Compound  Symmetry  Case  Method  Remark  Highest zone-center phonon [cm-1]
ordered InP₀.₄As₀.₂Sb₀.₄  R3m, rhombohedral  -  DFT (PBEsol)  without LO-TO splitting  306
Ca₂In₄O₇S  R3m, rhombohedral  -  DFT (r2SCAN)  without LO-TO splitting  572
ordered In₀.₅Ga₀.₅SeI  Cm, monoclinic  +1.5% biaxial (010) strain at constant perpendicular cell length  rVV10  without LO-TO splitting  238
ordered Cd₁.₅Hg₀.₅BeTe₃  P3m1, trigonal  -  SevenNet-0+D3(BJ) (machine-learned potential)  without LO-TO splitting  439